RPBE gives MoWN [#10] (sheared by +1.5% between the [010] and [100] axes) a density of states within about 0.2 eV of the Fermi level of 0.574 states/eV per atom, an energy relative to the unstrained cell of 0.857 meV/atom and a shear stress of 1.479 GPa.
PBE+D3(BJ) predicts that InNa [#221] has a density of states within about 0.2 eV of the Fermi level of 0.488 states/eV per atom and a mean Fermi velocity of 10.66 10⁵ m/s.
GGA-PBE gives AgAu$_{3}$ [#59] a density of states within about 0.2 eV of the Fermi level of 0.341 states/eV per atom.
GGA-PBE predicts that SrCaFeNbO6 [#216] (remark: doubtful: the run may have ended in a false, metastable or unconverged electronic or spin state) has a density of states within about 0.2 eV of the Fermi level of 0.499 states/eV per atom, a spin polarisation near the Fermi level of -32.26 % and a largest spin moment on one atom of 2.446 μB.